Simulation summary

With r2SCAN+rVV10, we obtain for silver in an interstitial position in thallium cadmium telluride (Tl₂Cd₁₃Te₁₆) (space group P4̄m2, tetragonal) (remark: may include the filling of a band) a binding energy (BE) of one additional Ag atom of -0.10 eV.
With r2SCAN, we obtain for TaAlGa₂Sb₂O₁₂ (space group P2/c, monoclinic) a density of 6.93 g/cm3, an energy above the lowest-energy combination of other phases of 25 meV atom⁻¹ and a cohesive energy of the solid of 5.34 eV/atom.